[PBEsol] Al1 Ga2 N2 P1 (P3m1), at 20 GPa: density of states within about 0.2 eV of the Fermi level = 0.144 states/eV per atom
[HSE06] Ag1 Au1 Cl5 Cs2 F1 (Fmm2): volume = 30 Å³ per atom